Simulation summary

When thermal ALD of Ni onto the Ni(111) surface, Ni(CH2CHCH2)Cp pulse then H₂O pulse (doses: 10 Pa for 2 s then 100 Pa for 10 s, with 5 s purges) is calculated with a mean-field microkinetic model on rev-vdW-DF2 (worse than guessing on published processes) (remark: this model missed its lab check; may miss an oxide, with no Hubbard U; the model has no sink for the precursor's carbon, so any that stays limits growth; rests on which adsorbates are assumed to crowd each other; the precursor may go on decomposing, so the real window may end far lower; the film may be impure), the T_min of the ALD window (scan range 50–400 °C) is 300 °C.
We ran a mean-field microkinetic model on rev-vdW-DF2 (worse than guessing on published processes) on thermal atomic layer deposition of Ru on Ru(10-11) using CpRu(CO)2Et and N₂H₄ (doses: 10 Pa for 2 s then 100 Pa for 10 s, with 5 s purges) (remark: this model missed its lab check; the model has no sink for the precursor's carbon, so any that stays limits growth; rests on which adsorbates are assumed to crowd each other; the precursor may go on decomposing, so the real window may end far lower; the film may be impure) and found that its T_min of the ALD window (scan range 50–400 °C) is 375 °C.